At the DFT-r2SCAN level, an O atom (bonded to 1 In and 2 Ga; 3.36 Å from the defect) at interstitial H (charge -1; as H on metal; nearest metals Ga at 1.7 Å, Ga at 2.0 Å, Zn at 2.9 Å, Ga at 2.9 Å and Ga at 3.4 Å) in a-InGaZnO$_{4}$ at a low density of 5.53 g/cm³ (remark: such values missed their lab check; a learned potential made the glass; usually not the lowest form at this charge; includes a lasting rearrangement of the glass) shows a ¹⁷O QCC (C_Q) of 4.65 MHz and a η$_{Q}$ of 0.41.